Calculated properties

GGA-PBEsol gives Zr2NbCN (space group C2) a dimensionless electron–phonon coupling λ_el-ph of 0.275 and an electron MFP at room temperature of 6.888 nm.